Simulation summary

Calculations on orthorhombic GaGeF5 (Immm, No. 71) with r²SCAN yield an electron effective mass m* of 0.82 m0.
Calculations on tetragonal TiCuGe2 (P4/nmm, No. 129) with r²SCAN yield a perceptual lightness L* of 80, a color coordinate a* of -2, a yellowness (b*) of 4 and a CIELAB chroma of 5.